- Y2IrCu (P21/m): r2SCAN meta-GGA lowest plasmon excitation energy 12.66 eV, hyperbolic window width 0.00 eV
- tetragonal Y2RhIr3Si4 (P-4m2): r2SCAN meta-GGA lowest plasmon excitation energy 17.17 eV
- hexagonal Nb4GaC3 (P63/mmc): r2SCAN meta-GGA lowest plasmon excitation energy 18.10 eV, hyperbolic window width 0.00 eV
- hexagonal Hf3NiGa2Al3 (P-62m): r2SCAN meta-GGA lowest plasmon excitation energy 16.23 eV, hyperbolic window width 0.00 eV